Relaxed structures from a DFT study of the aqueous equilibrium [TaO(C2H4NO2)(OH)3]⁻ + H2O ⇌ [TaO(C2H4NO2)(OH)4]²⁻ + H⁺; ligand, in any protonation state: glycinate

They can include metastable forms and fragments. Learned potentials proposed many of the starting structures.

A dissolved species (2 C, 8 H, 1 N, 7 O and 1 Ta atoms, charge -2, singlet), relaxed in B3LYP-D4 in a continuum of water:
19
pbc="F F F"
Ta -1.325 -1.073 -0.487
N 0.268 0.229 0.987
C 1.173 1.255 0.451
C 2.324 0.692 -0.39
O 2.556 -0.551 -0.345
O 2.997 1.531 -1.045
H -0.356 0.675 1.663
H 0.817 -0.446 1.526
H 1.643 1.844 1.26
H 0.6 1.965 -0.162
O 0.341 -2.156 -0.696
O -0.687 0.165 -1.949
O -1.793 -1.812 1.323
O -2.556 0.482 0.04
O -2.406 -2.148 -1.442
H -0.612 1.117 -1.806
H -2.571 1.246 -0.551
H -1.591 -1.349 2.148
H 1.178 -1.665 -0.525

A dissolved species (2 C, 6 H, 1 N, 6 O and 1 Ta atoms, charge -2, singlet), relaxed in B3LYP-D4 in a continuum of water:
16
pbc="F F F"
Ta 1.185 -0.644 0.995
N -0.453 -0.72 -0.834
C -1.013 0.601 -1.148
C -0.942 1.549 0.049
O -0.14 1.228 0.991
O -1.63 2.588 0.034
H -0.077 -1.155 -1.679
H -1.188 -1.344 -0.495
H -0.414 1.066 -1.947
H -2.052 0.551 -1.509
O 2.219 -0.029 2.371
O 1.763 -2.329 0.606
O 2.201 0.392 -0.448
O -0.443 -1.317 2.041
H 2.025 0.183 -1.375
H -1.04 -0.621 2.346

A dissolved species (2 C, 8 H, 1 N, 7 O and 1 Ta atoms, charge -2, singlet), relaxed in B3LYP-D4 in a continuum of water:
19
pbc="F F F"
Ta -1.397 -0.478 -0.736
N 0.222 0.746 0.728
C 1.589 0.258 0.955
C 2.522 0.431 -0.249
O 2.128 1.127 -1.23
O 3.653 -0.113 -0.158
H 0.262 1.719 0.415
H -0.268 0.77 1.624
H 1.555 -0.809 1.218
H 2.073 0.781 1.799
O 0.042 -1.9 -0.904
O -0.415 0.574 -2.108
O -1.729 -1.495 1.02
O -2.437 1.067 0.064
O -2.706 -1.1 -1.799
H 0.491 0.862 -1.845
H -3.356 1.128 -0.232
H -2.404 -1.086 1.579
H 0.174 -2.482 -0.144

A dissolved species (2 C, 8 H, 1 N, 7 O and 1 Ta atoms, charge -2, singlet), relaxed in B3LYP-D4 in a continuum of water:
19
pbc="F F F"
Ta -1.224 -1.236 -0.385
N 0.389 0.33 0.802
C 1.66 0.858 0.286
C 1.506 1.958 -0.771
O 0.349 2.407 -1.018
O 2.57 2.363 -1.308
H -0.191 1.112 1.115
H 0.585 -0.215 1.645
H 2.254 0.041 -0.152
H 2.278 1.29 1.093
O 0.468 -1.911 -1.226
O -1.417 0.379 -1.523
O -0.755 -2.397 1.226
O -2.465 -0.379 0.998
O -2.359 -2.285 -1.305
H -0.851 1.159 -1.315
H -2.943 0.393 0.665
H -1.201 -2.181 2.057
H 1.344 -1.687 -0.885

A dissolved species (2 C, 8 H, 1 N, 7 O and 1 Ta atoms, charge -2, singlet), relaxed in B3LYP-D4 in a continuum of water:
19
pbc="F F F"
Ta 0.272 0.049 -2.209
N 0.357 -0.726 2.79
C -0.549 0.372 2.47
C -0.543 0.768 0.997
O -1.115 1.847 0.686
O 0.001 -0.023 0.168
H 0.115 -1.551 2.239
H 0.242 -0.989 3.77
H -0.272 1.263 3.056
H -1.612 0.163 2.712
O 0.514 0.035 -3.989
O -0.787 1.714 -2.019
O 1.271 -1.644 -1.737
O 1.94 1.1 -1.661
O -1.464 -1.027 -2.112
H -1.005 1.922 -1.077
H 1.313 -1.879 -0.799
H 2.696 0.577 -1.361
H -1.375 -1.971 -1.923

A dissolved species (2 C, 6 H, 1 N, 6 O and 1 Ta atoms, charge -2, singlet), relaxed in B3LYP-D4 in a continuum of water:
16
pbc="F F F"
Ta -0.615 -0.974 0.872
N 1.382 -0.108 -0.003
C 1.23 1.176 -0.71
C -0.021 1.928 -0.258
O -0.875 1.257 0.413
O -0.154 3.124 -0.583
H 2.024 -0.001 0.785
H 1.809 -0.8 -0.622
H 2.111 1.823 -0.585
H 1.113 0.984 -1.787
O -2.569 -1.175 1.342
O -1.168 -0.903 -1.188
O 0.04 -2.67 0.767
O -0.1 -0.423 2.55
H -3.131 -1.464 0.608
H -1.076 -1.774 -1.599

A dissolved species (2 C, 8 H, 1 N, 7 O and 1 Ta atoms, charge -2, singlet), relaxed in B3LYP-D4 in a continuum of water:
19
pbc="F F F"
Ta 1.266 0.017 -0.624
N -0.467 -0.232 0.991
C -1.761 0.457 0.847
C -2.658 -0.109 -0.261
O -2.355 -1.22 -0.784
O -3.678 0.57 -0.544
H -0.032 0.078 1.863
H -0.635 -1.234 1.115
H -1.582 1.523 0.648
H -2.345 0.394 1.782
O 0.294 -1.536 -1.416
O 0.331 1.376 -1.372
O 2.036 1.267 0.805
O 2.21 -1.381 0.639
O 2.808 -0.076 -1.875
H -0.678 -1.536 -1.257
H 1.745 2.184 0.704
H 2.714 -1.039 1.39
H 2.785 0.498 -2.654

A dissolved species (2 C, 8 H, 1 N, 7 O and 1 Ta atoms, charge -2, singlet), relaxed in B3LYP-D4 in a continuum of water:
19
pbc="F F F"
Ta -0.407 1.222 0.729
N 1.033 -0.57 0.1
C 0.5 -1.868 -0.348
C -0.046 -1.844 -1.781
O -0.757 -2.827 -2.121
O 0.282 -0.885 -2.535
H 1.664 -0.212 -0.622
H 1.619 -0.724 0.924
H 1.288 -2.642 -0.329
H -0.295 -2.195 0.335
O -0.192 1.641 -1.289
O -0.408 0.473 2.378
O 1.397 2.143 0.947
O -1.921 0.03 0.076
O -1.496 2.862 0.989
H -0.022 0.876 -1.872
H 1.808 2.045 1.817
H -2.24 -0.611 0.725
H -1.807 3.086 1.878

A dissolved species with 12 outer waters (2 C, 32 H, 1 N, 19 O and 1 Ta atoms, charge -2, singlet), relaxed in B3LYP-D4 in a continuum of water:
55
pbc="F F F"
Ta 1.115 -0.073 -0.521
N 0.212 -0.174 4.233
C -0.554 0.95 3.697
C -0.337 1.156 2.204
O -0.648 2.27 1.702
O 0.127 0.184 1.538
H -0.143 -1.069 3.881
H 0.106 -0.201 5.248
H -0.258 1.876 4.212
H -1.648 0.847 3.839
O 1.959 -0.265 -2.112
O 0.766 1.896 -0.62
O 0.797 -2.015 -0.074
O 2.746 0.045 0.583
O -0.877 -0.198 -1.214
H 0.203 2.226 0.117
H -0.026 -2.233 0.41
H 2.731 0.065 1.568
H -1.105 -1.123 -1.389
O 0.173 3.015 -3.021
H -0.449 2.339 -3.368
H 0.371 2.679 -2.108
O 2.626 1.845 -3.688
H 1.787 2.352 -3.591
H 2.446 1.033 -3.148
O 0.536 -1.27 -4.207
H -0.229 -0.661 -4.209
H 1.115 -0.892 -3.497
O -2.352 -3.859 -1.375
H -1.49 -3.674 -1.833
H -3.016 -3.357 -1.871
O -2.891 -0.062 0.568
H -2.163 0.02 -0.108
H -3.708 -0.117 0.052
O -1.823 -2.605 1.031
H -2.261 -1.728 0.943
H -2.064 -3.097 0.209
O 2.789 0.112 3.374
H 3.309 -0.627 3.722
H 1.852 -0.032 3.732
O -1.857 4.244 3.14
H -1.422 3.501 2.651
H -2.569 3.82 3.643
O 0.121 -3.367 -2.373
H 0.186 -2.69 -3.084
H 0.448 -2.898 -1.564
O -0.561 -3.096 3.4
H -1.223 -3.435 4.019
H -1.047 -2.975 2.551
O -1.387 0.765 -3.636
H -1.26 0.442 -2.695
H -2.344 0.787 -3.781
O 4.365 3.133 -1.996
H 3.755 2.685 -2.636
H 5.069 3.505 -2.547

A dissolved species with 12 outer waters (2 C, 32 H, 1 N, 19 O and 1 Ta atoms, charge -2, singlet), relaxed in B3LYP-D4 in a continuum of water:
55
pbc="F F F"
Ta 0.633 -0.017 -0.536
N -0.196 -0.693 4.159
C 0 0.747 3.996
C 0.197 1.154 2.54
O 0.189 2.38 2.25
O 0.363 0.227 1.698
H -1.087 -0.965 3.734
H -0.262 -0.918 5.153
H 0.907 1.058 4.54
H -0.831 1.353 4.399
O 0.795 -0.233 -2.329
O 0.088 1.92 -0.528
O 1.144 -1.878 0.053
O 2.534 0.552 -0.121
O -1.329 -0.531 -0.366
H 0.084 2.319 0.368
H 1.282 -2.071 1.003
H 2.95 0.22 0.704
H -1.627 -1.33 -0.847
O 1.036 -2.385 -3.916
H 0.961 -1.557 -3.366
H 0.253 -2.371 -4.486
O -1.919 2.502 -2.278
H -1.757 1.799 -2.951
H -1.22 2.333 -1.595
O -1.172 0.518 -4.069
H -1.741 -0.282 -4.129
H -0.433 0.246 -3.469
O 3.641 -0.41 2.279
H 4.474 -0.885 2.142
H 2.983 -1.109 2.521
O -1.426 4.932 -3.419
H -2.294 5.276 -3.675
H -1.617 4.049 -3.01
O -2.592 -0.794 2.016
H -3.512 -0.968 1.774
H -2.12 -0.68 1.146
O -2.128 -2.885 -1.744
H -2.762 -3.477 -1.312
H -1.242 -3.342 -1.689
O -0.078 4.294 4.173
H -0.419 3.844 4.96
H 0.008 3.574 3.497
O 3.352 3.088 -0.466
H 4.304 3.024 -0.628
H 3.054 2.143 -0.345
O 0.38 -3.845 -1.625
H 0.698 -3.179 -0.957
H 0.662 -3.459 -2.486
O -2.723 -1.796 -4.174
H -2.517 -2.257 -3.324
H -2.422 -2.4 -4.869
O 1.652 -2.197 2.85
H 1.832 -2.989 3.378
H 0.968 -1.653 3.371

A dissolved species with 12 outer waters (2 C, 32 H, 1 N, 19 O and 1 Ta atoms, charge -2, singlet), relaxed in B3LYP-D4 in a continuum of water:
55
pbc="F F F"
Ta -0.745 -0.843 -0.698
N 0.412 0.657 0.85
C 1.844 0.549 1.164
C 2.775 0.883 0.003
O 2.346 1.57 -0.963
O 3.969 0.477 0.106
H 0.195 1.616 0.572
H -0.101 0.515 1.72
H 2.059 -0.467 1.511
H 2.125 1.235 1.983
O 0.815 -1.999 -0.596
O 0.1 0.404 -2.007
O -1.316 -1.804 1.027
O -2.167 0.544 -0.111
O -1.844 -1.661 -1.905
H 0.898 0.893 -1.704
H -3.056 0.256 -0.393
H -2.153 -1.483 1.391
H 1.319 -2.374 0.167
O 4.594 -1.667 1.625
H 4.795 -1.362 2.522
H 4.371 -0.842 1.117
O -2.74 -0.255 -4.143
H -2.367 0.637 -3.977
H -2.418 -0.782 -3.375
O 0.206 -2.078 3.214
H -0.368 -2.011 2.403
H 0.111 -1.191 3.624
O 0.768 3.891 -0.687
H 1.295 3.069 -0.782
H -0.169 3.6 -0.731
O -2.555 1.054 2.53
H -2.405 0.877 1.562
H -2.811 1.987 2.577
O 5.726 1.188 -1.855
H 5.08 0.935 -1.146
H 6.576 0.841 -1.547
O -1.919 3.096 -0.86
H -2.579 3.616 -0.38
H -2.031 2.155 -0.544
O 2.184 -3.055 1.546
H 1.607 -2.67 2.247
H 3.043 -2.575 1.617
O -1.372 2.132 -3.468
H -0.772 1.503 -2.987
H -1.76 2.643 -2.73
O -1.977 -4.13 -2.967
H -2.586 -4.053 -3.715
H -1.934 -3.214 -2.584
O -0.421 0.506 4.195
H -1.216 0.717 3.644
H -0.753 0.449 5.103
O -4.429 -1.017 -1.203
H -3.557 -1.377 -1.5
H -4.691 -1.586 -0.464

A dissolved species with 12 outer waters (2 C, 32 H, 1 N, 19 O and 1 Ta atoms, charge -2, singlet), relaxed in B3LYP-D4 in a continuum of water:
55
pbc="F F F"
Ta -1.125 -0.544 -0.52
N 0.332 0.318 1.227
C 1.668 -0.27 1.386
C 2.589 -0.021 0.196
O 2.378 0.97 -0.554
O 3.563 -0.82 0.058
H 0.414 1.333 1.14
H -0.187 0.168 2.095
H 1.566 -1.351 1.54
H 2.186 0.14 2.27
O 0.378 -1.665 -1.219
O -0.289 0.989 -1.477
O -1.264 -2.091 0.802
O -2.351 0.526 0.694
O -2.462 -0.907 -1.714
H 0.661 1.114 -1.262
H -3.283 0.499 0.406
H -1.835 -1.942 1.568
H 0.601 -2.522 -0.808
O 1.835 -1.225 -3.493
H 2.76 -1.131 -3.18
H 1.309 -1.375 -2.67
O -3.627 -3.342 -1.988
H -4.288 -3.221 -2.686
H -3.196 -2.453 -1.898
O -4.822 0.113 -0.837
H -5.345 -0.625 -0.489
H -4.03 -0.316 -1.251
O 0.518 3.401 2.827
H 1.044 3.438 1.992
H -0.402 3.243 2.513
O 4.474 -0.942 -2.488
H 4.957 -1.779 -2.555
H 4.206 -0.877 -1.533
O -1.979 2.938 1.728
H -2.153 2.006 1.404
H -2.817 3.26 2.09
O 1.72 3.526 0.322
H 1.989 2.62 0.047
H 0.844 3.65 -0.113
O 0.696 -3.973 0.464
H 0.024 -3.341 0.813
H 1.57 -3.691 0.815
O -0.867 3.6 -0.765
H -1.338 3.503 0.091
H -0.765 2.67 -1.081
O 1.12 1.34 4.522
H 1.125 1.744 5.401
H 0.921 2.087 3.903
O 3.335 -3.303 1.127
H 3.451 -2.38 0.779
H 3.534 -3.238 2.073
O -2.839 0.151 -4.177
H -2.702 -0.231 -3.272
H -3.8 0.23 -4.262
